First-principles data

## orthorhombic Yb2PtGe6 (space group Amm2, #38)
r²SCAN results
unscreened plasma energy of the conduction electrons: 3.70 eV
smallest principal value of unscreened ħω_p: 2.07 eV
energy of the lowest plasmon mode: 15.56 eV
plasmonic FOM (−Re ε/Im ε) at 633 nm: 0.26
solar absorptance of an opaque sample: 38 %
daylight transmission at 10 nm thickness: 28 %

## tetragonal CuSn4 (space group P4/mmm, #123)
r²SCAN results
unscreened plasma energy of the conduction electrons: 8.80 eV
smallest principal value of unscreened ħω_p: 8.68 eV
energy of the lowest plasmon mode: 13.64 eV
plasmonic FOM (−Re ε/Im ε) at 633 nm: 2.1
solar absorptance of an opaque sample: 14 %
daylight transmission at 10 nm thickness: 20 %

## rhombohedral La4MgAl2 (space group R-3m, #166)
r²SCAN results
unscreened plasma energy of the conduction electrons: 2.64 eV
smallest principal value of unscreened ħω_p: 2.52 eV
energy of the lowest plasmon mode: 11.38 eV
plasmonic FOM (−Re ε/Im ε) at 633 nm: 0.03
solar absorptance of an opaque sample: 41 %
daylight transmission at 10 nm thickness: 22 %

## orthorhombic TiRu4Si3 (space group Pmmm, #47)
r²SCAN results
unscreened plasma energy of the conduction electrons: 2.49 eV
smallest principal value of unscreened ħω_p: 1.66 eV
solar absorptance of an opaque sample: 51 %
daylight transmission at 10 nm thickness: 21 %
spectral width of the hyperbolic regime: 0.19 eV
mean imaginary part of the interband dielectric function from 800 to 2500 nm: 16

## orthorhombic LaCu2Al3 (space group Cmcm, #63)
r²SCAN results
unscreened plasma energy of the conduction electrons: 2.41 eV
smallest principal value of unscreened ħω_p: 2.07 eV
energy of the lowest plasmon mode: 13.79 eV
plasmonic FOM (−Re ε/Im ε) at 633 nm: 0.08
solar absorptance of an opaque sample: 39 %
daylight transmission at 10 nm thickness: 20 %

## BaSr2Pd9 (space group R-3m)
r²SCAN results
unscreened plasma energy of the conduction electrons: 2.69 eV
smallest principal value of unscreened ħω_p: 2.00 eV
energy of the lowest plasmon mode: 8.48 eV
solar absorptance of an opaque sample: 44 %
daylight transmission at 10 nm thickness: 25 %
spectral width of the hyperbolic regime: 0.00 eV

## hexagonal SrCaPt8B2 (space group P6/mmm, #191)
r²SCAN results
unscreened plasma energy of the conduction electrons: 4.26 eV
smallest principal value of unscreened ħω_p: 3.65 eV
energy of the lowest plasmon mode: 13.16 eV
plasmonic FOM (−Re ε/Im ε) at 633 nm: 0.16
solar absorptance of an opaque sample: 40 %
daylight transmission at 10 nm thickness: 26 %

## B1 CeTe
r2SCAN+rVV10 results
unscreened plasma energy of the conduction electrons: 4.18 eV
energy of the lowest plasmon mode: 10.41 eV
plasmonic FOM (−Re ε/Im ε) at 633 nm: 0.61
solar absorptance of an opaque sample: 53 %
daylight transmission at 10 nm thickness: 77 %
mean imaginary part of the interband dielectric function from 800 to 2500 nm: 14

## hexagonal WGaAl4 (space group P6322, #182)
r²SCAN results
unscreened plasma energy of the conduction electrons: 3.96 eV
smallest principal value of unscreened ħω_p: 3.53 eV
energy of the lowest plasmon mode: 17.91 eV
solar absorptance of an opaque sample: 45 %
daylight transmission at 10 nm thickness: 12 %
spectral width of the hyperbolic regime: 0.00 eV

## rhombohedral Zr2PtAl3 (space group R-3m, #166)
r²SCAN results
unscreened plasma energy of the conduction electrons: 2.18 eV
smallest principal value of unscreened ħω_p: 1.80 eV
plasmonic FOM (−Re ε/Im ε) at 633 nm: 0.04
solar absorptance of an opaque sample: 43 %
daylight transmission at 10 nm thickness: 24 %
mean imaginary part of the interband dielectric function from 800 to 2500 nm: 41

## tetragonal La2NiCu3Sb4 (space group P-4m2, #115)
r²SCAN results
unscreened plasma energy of the conduction electrons: 4.38 eV
smallest principal value of unscreened ħω_p: 1.74 eV
energy of the lowest plasmon mode: 14.15 eV
plasmonic FOM (−Re ε/Im ε) at 633 nm: 0.10
solar absorptance of an opaque sample: 43 %
daylight transmission at 10 nm thickness: 26 %

## tetragonal Mn3Ir (space group P4/mmm, #123)
r²SCAN results
unscreened plasma energy of the conduction electrons: 4.31 eV
smallest principal value of unscreened ħω_p: 3.50 eV
energy of the lowest plasmon mode: 21.22 eV
solar absorptance of an opaque sample: 41 %
daylight transmission at 10 nm thickness: 14 %
spectral width of the hyperbolic regime: 0.00 eV